Calculations on a (100) film of HfNb2Si2 (about 10 Å thick (on the ordered crystal's own axes), with Ta for the outermost Nb) with hybrid DFT (HSE06) yield a work function of 4.3 eV.
Calculations on the (100) surface plane of Ca2Au2Zn (space group P4/mbm) (11.0-Å-thick slab) with hybrid DFT (HSE06) yield a work function of 2.8 eV.
With DFT (r2SCAN), we obtain for a film with its surfaces parallel to the (001) planes of WMoIrAg (around 10 Å in thickness, indices relative to the ordered structure's axes, outermost Mo exchanged for Ta) a work function of 3.8 eV.
Calculations on the (010) surface plane of WAg (space group Cmme) (8.9-Å-thick slab) with hybrid DFT (HSE06) yield a work function of 4.6 eV.
With SCAN+rVV10, we obtain for a film with its surfaces parallel to the (001) planes of ScNiAl2 (thickness ~13 Å, Sn replacing the outermost Al atoms) a work function of 4.7 eV.
Calculations on the (100) surface plane of Ni8SnAs2 (space group P-1) (8.2-Å-thick slab) with HSE12s yield a work function of 4.8 eV.
Calculations on the (010) surface of La6Te3SeS2 (space group C2/m) (12.9 Å film) with DFT (PBEsol) yield a work function of 2.6 eV.
Calculations on the (010) surface plane of NpPt (space group Cmcm) (5.1-Å-thick slab) with DFT (PBEsol) yield a work function of 3.1 eV.